Simulation summary

compound	method	shortest nearest-neighbor distance across the interface [Å]	interface dipole [eV]
Immm V3B4(001) on I4/m Ga2Te5(121)	r2SCAN+rVV10	2.43	-0.23